Simulation summary

1. Sc2IrO6 [P321, #150]: r²SCAN bulk modulus 172 GPa
2. NiSc24Se24S23 [P1, #1]: r²SCAN bulk modulus 51 GPa
3. ScHf5N6 [C2/m, #12]: DFT-LDA bulk modulus 290 GPa
4. pyrochlore gadolinium ruthenate: r²SCAN bulk modulus 206 GPa
5. Mn2Cr3O12 [P2_1/c, #14]: r2SCAN+U bulk modulus 31 GPa
6. ScHfB4 [Pmmm, #47]: r²SCAN bulk modulus 227 GPa
7. InGaN2 [Pmc2_1, #26]: r²SCAN bulk modulus 165 GPa
8. Ta3SiTe6 [Pnma, #62]: r2SCAN+D4 bulk modulus 37 GPa
9. trigonal trimagnesium diarsenide: r2SCAN+rVV10 bulk modulus 60 GPa
10. NaRh2O4 [Pnma]: r²SCAN bulk modulus 176 GPa
11. Ti3GaC2 [P6_3/mmc, #194]: GGA-PBEsol bulk modulus 173 GPa
12. TiWRe [I4mm, #107]: r2SCAN+rVV10 bulk modulus 262 GPa
13. LiPdCd3 [Cmcm, #63]: r²SCAN bulk modulus 75 GPa
14. Ba2CdS3 [Pnma]: r2SCAN+rVV10 bulk modulus 47 GPa
15. BiHg4S2Cl5 [P21]: r2SCAN+rVV10 bulk modulus 24 GPa
16. Sn5SbTe4 [R-3m, #166]: r2SCAN+rVV10 bulk modulus 49 GPa
17. AgZn3InS5 [P1, #1]: r2SCAN+rVV10 bulk modulus 73 GPa
18. NaHg3 [P6_3/mmc, #194]: r²SCAN bulk modulus 26 GPa
19. AgS2 [Pa-3, #205]: r²SCAN bulk modulus 65 GPa
20. Y2CoRu3 [R-3m, #166]: r²SCAN bulk modulus 155 GPa
21. W23Rh48Ir [Pm, #6]: r²SCAN bulk modulus 310 GPa
22. Zr3Ni4Ge4 [Immm, #71]: r²SCAN bulk modulus 167 GPa
23. C2O3F2 [P212121]: r2SCAN+rVV10 bulk modulus 12 GPa
24. FeVTe2 [P2_1/c, #14]: r²SCAN bulk modulus 20 GPa